Calculated properties

PBEsol run on Si-doped t-Hf0.5Zr0.5O2 (P42/nmc) with 6.25% cation substitution and 3.12% of O sites vacant, the vacancies left uncompensated, stress-free, one quasi-random Hf15Zr15Si2O62 cell (remark: the same calculation in r2SCAN+rVV10 missed its lab check; the tetragonal cell is distorted, and is tetragonal only on average) finished: direction-averaged clamped-strain static permittivity = 36.0, minimum principal value of the static relative permittivity tensor at fixed strain = 20.1, intermediate principal value of the clamped static dielectric tensor = 36.9, largest principal static ε_r at constant strain = 51.2